At the r2SCAN molecular dynamics level, the Te primary knock-on atom (PKA) in antimony telluride (tetradymite structure, bonded to 3 Sb, 140-atom cell at 0 K, at r2SCAN+rVV10's lattice, kicked about 3° off [11-20], 42° from pointing at a bonded neighbour, on a line that passes 0.2 Å from the Te atom 4.3 Å ahead, one trajectory after a recoil of 8.29 eV) shows an E_kin of the PKA at 77.48 fs of 2.13 eV, an E_kin of the PKA at 120.87 fs of 0.42 eV, an E_kin of the PKA at 180.87 fs of 0.07 eV, an E_kin of the PKA at 263.37 fs of 0.08 eV and an E_kin of the PKA at 390.87 fs of 0.26 eV.